Calculated properties

Q: What does r²SCAN+rVV10 give for a Ba7 Ga4 Sb9(100) slab (space group Pmmn) (terminated by 2 Sb, with 2 Ba beneath)?
A: The work function Φ is 3.6 eV.

Q: What does r2SCAN give for a B2 Pu1 Ru3(0001) slab (space group P6/mmm) (terminated by a half-occupied layer of PuB2, with 3 Ru beneath)?
A: The E_surf is 2.7 J/m².